compound & system & functional & distance from Cd to O (the 3 nearest O) [Å] & stretching force constant between Cd and O (the 3 nearest O) [eV/Å²] & distance from Cd to O (the 4th to 6th nearest O) [Å] & stretching force constant between Cd and O (the 4th to 6th nearest O) [eV/Å²] \\
\hline
alpha-alumina & Cd(Al), defect charge of -1 & DFT-PBEsol & 2.05 & 12.9 & 2.33 & 3.2 \\